Compound & Space group & Case & Theory & Remark & Result \\
\hline
diamond cubic silicon & - & indium–indium defect pair (InSi–InSi), most favourable atomic arrangement for each defect charge & HSE06 & - & relaxation volume (charge 0) 23.1 Å³; slope of the formation energy with tensile biaxial strain in the (001) plane (charge 0) -177 meV/%; slope of the formation energy with tensile strain under uniaxial stress along [110] (charge 0, minimum over orientations) -137 meV/%; slope of the formation energy with tensile strain under uniaxial stress along [110] (charge 0, maximum over orientations) -29 meV/% \\
rhombohedral LaAlO3 & R-3c & Ti on Al's site, in its lowest form at each charge & HSE06 & rough, as the host's stress is far from linear; not checked against measurements & relaxation volume (charge +1, Fermi level at the valence band top) 5.4 Å³; relaxation volume (charge +1, Fermi level at the conduction band bottom) 3.9 Å³; slope of the formation energy with tensile biaxial strain in the (001) plane (charge +1, Fermi level at the valence band top) -111 meV/%; slope of the formation energy with tensile strain under uniaxial stress along [100] (charge +1, Fermi level at the valence band top) -24 meV/% \\
beta-gallia & - & lithium–silicon defect pair (LiGa–SiGa), most favourable atomic arrangement for each defect charge & HSE06 & not checked against measurements & relaxation volume (charge +1, Fermi level at the valence band top) -2.2 Å³; relaxation volume (charge +1, Fermi level at the conduction band bottom) 5.2 Å³ \\
cuprite dicopper oxide & - & magnesium–vacancy defect pair (MgCu–VO), most favourable atomic arrangement for each defect charge & HSE06 & not checked against measurements & relaxation volume (charge -1, Fermi level at the valence band top) -24.7 Å³; relaxation volume (charge -1, Fermi level at the conduction band bottom) -28.6 Å³; slope of the formation energy with tensile biaxial strain in the (001) plane (charge -1, Fermi level at the valence band top, minimum over orientations) -38 meV/%; slope of the formation energy with tensile biaxial strain in the (001) plane (charge -1, Fermi level at the valence band top, maximum over orientations) 107 meV/%; slope of the formation energy with tensile strain under uniaxial stress along [110] (charge -1, Fermi level at the valence band top, minimum over orientations) -51 meV/%; slope of the formation energy with tensile strain under uniaxial stress along [110] (charge -1, Fermi level at the valence band top, maximum over orientations) 81 meV/% \\